Simulation summary

LDA run on AgGeSiP3 in P1 finished: electronic density of states near the Fermi level (within about 0.4 eV) = 0.155 states/eV per atom
vdW-DF run on La₂TiN₂TeS in I4mm, no. 107 (remark: doubtful: it includes the strain energy of another functional's geometry) finished: energy relative to the composition-weighted average of La₂TiN₂S₂ and La₂TiN₂Te₂ in their I4/mmm forms = 5.605 meV/atom
HSE12 run on InAl₄PSb₄ in I4̄, no. 82, (100) surface, thickness t = 9.6 Å finished: IP = 5.4 eV
r2SCAN run on HfTiW₂As₄ in Cm, no. 8 finished: mean atomic volume = 17 Å³/atom
r²SCAN+SOC run on CsHSe in P2₁/m, no. 11, (010) surface, thickness t = 11.1 Å (remark: doubtful: it includes the strain energy of another functional's geometry) finished: surface formation energy = 0.2 J m-2
r2SCAN run on V₂WB₆ in P6/mmm, no. 191, (101̄0) surface, thickness t = 9.0 Å finished: mean NN distance = 1.907 angstrom, geometric slab thickness excluding atomic radii = 7.652 angstrom, shortest interatomic distance d_min = 1.708 angstrom
PBEsol run on Ti₂TaBi in P4/mmm, no. 123 finished: lowest zone-center optical phonon frequency (negative if imaginary) = 102.1 cm-1
LDA run on half-Heusler ZrPdGe, (110) surface, thickness t = 8.6 Å finished: calculated bandgap = 0.0 eV
LDA run on SnSi₃As₄S₄ in P1, no. 1 finished: harmonic average of the effective mass of holes over crystal directions = 1.829 m₀
HSE06 run on CsCoC₄O₄ in I4̄, no. 82 finished: cell parameter a = 8.638 angstrom, lattice constant c = 5.476 angstrom
r2SCAN run on platinum diselenide, Cl atom occupying a Se lattice site in a sheet, doped with 4.17% chlorine finished: calculated largest energy gap near the Fermi level = 1.332 eV, calculated E_LUMO − E_HOMO = 0.000 eV
BLYP run on AgAu₄In in C2, no. 5 finished: electronic density of states near the Fermi level (within about 0.4 eV) = 0.299 states/eV per atom
vdW-DF-C09 run on LaTaO4 in I41/a, (101) surface, 4.9 Å film finished: electron affinity (EA) = 2.4 eV
r2SCAN run on IrAl₃ in Cmcm, no. 63, (001) surface, thickness t = 12.7 Å finished: surface formation energy = 2.0 J m-2
r2SCAN run on MgCuP in F4̄3m, no. 216, (110) surface, thickness t = 8.2 Å finished: calculated bandgap = 0.6 eV
DD-r²SCANH run on NiCdF₆ in R3̄, no. 148 finished: calculated largest energy gap near the Fermi level = 4.701 eV, calculated E_LUMO − E_HOMO = 4.701 eV
PBEsol run on CoNiCu₂ in P6̄m2, no. 187 finished: longitudinal sound velocity vl (polycrystalline) = 5.651 km/s, polycrystalline transverse sound velocity = 2.860 km/s, Debye temperature derived from elastic moduli = 431.2 K
OFR2 run on Tl₂ZrSe₃ in P2₁/m, no. 11 finished: calculated largest energy gap near the Fermi level = 0.684 eV, calculated E_LUMO − E_HOMO = 0.684 eV
r2SCAN run on Pb₃S₂I₂ in C2/m, no. 12 finished: mean atomic volume = 36 Å³/atom
r2SCAN run on CaBiO₂Cl in P2₁/m, no. 11, (010) surface, thickness t = 6.1 Å finished: surface formation energy = 0.6 J m-2
HSE06 run on Ti3TaGa2C2 in P3m1, (11-20) surface, 7.6 Å film (remark: doubtful: it includes the strain energy of another functional's geometry) finished: surface formation energy = 2.7 J m-2
LDA run on Ba6Au2Al in Fmmm, (100) surface, 8.5 Å film finished: work function φ = 1.5 eV
SevenNet-l3i5 (machine-learned potential) run on Mg₅Pd₄Sn in P4/mmm, no. 123 finished: heat of formation = -0.6 eV/atom
MACE-MPA-0 (machine-learned potential) run on Ba₂TiTaO₆ in Fm3̄m, no. 225, neutral vacancy on the Ba sublattice, 40 atoms per supercell, pure elements as reference finished: formation energy = 2.1 eV
HSE12s run on AuCu₂Sn₃ in P3̄m1, no. 164, (101̄0) surface, thickness t = 7.3 Å finished: work function φ = 4.2 eV
LDA run on LiFePb₂O₆, (010) thin film, approximately 8 Å thick, indexed in the ordered unit cell, with Hf on the outermost Pb sites finished: maximum atom-resolved spin moment = 2.817 μB
LDA run on FePt₄Ni₄ in I4/mmm, no. 139 finished: electronic density of states near the Fermi level (within about 0.2 eV) = 1.093 states/eV per atom, spin polarization near the Fermi level = -21.31 %, maximum atom-resolved spin moment = 2.872 μB
PET-OMat-S (machine-learned potential) run on HfZrTiN3 in P2/m, neutral Zr-on-Ti antisite (site 2 of 2), 24-atom cell, from the pure elements finished: formation energy = -0.1 eV
LDA run on NpAsSe in P4/nmm, no. 129 finished: electronic density of states near the Fermi level (within about 0.4 eV) = 2.018 states/eV per atom, spin polarization near the Fermi level = 88.83 %, maximum atom-resolved spin moment = 3.305 μB
WC run on Ba2Mg6In in C2/m, Sr substituting for Ba, 1 in 8 finished: electronic density of states near the Fermi level (within about 0.4 eV) = 0.614 states/eV per atom
r2SCAN run on CoPdNi₂ in I4̄m2, no. 119, neutral O interstitial, cell size N_atoms = 32 finished: electronic density of states near the Fermi level (within about 0.4 eV) = 1.025 states/eV per atom, spin polarization near the Fermi level = -73.32 %, maximum atom-resolved spin moment = 2.110 μB
PET-OMat-S (machine-learned potential) run on Au6In2Bi3Sb in Pm finished: polycrystalline transverse sound velocity = 1.097 km/s, Debye temperature derived from elastic moduli = 126.5 K